Calculated properties

According to HSE06 hybrid DFT, rhombohedral CaMg(CO₃)₂ (R32) has a calculated lowest direct bandgap of 7.34 eV and a ρ_calc of 2.79 g/cm3. In the lab, CaMg(CO3)2 (dolomite, R-3) shows a density of 2.85 g/cm³ (specific gravity).